## EuCo2Ga3 [No. 63]
DFT-r2SCAN results
largest magnetic moment from the spin density integrated over an atomic sphere: 6.83 Bohr magnetons

## Co2Ir3 [No. 166]
DFT-r2SCAN results
largest magnetic moment from the spin density integrated over an atomic sphere: 2.01 Bohr magnetons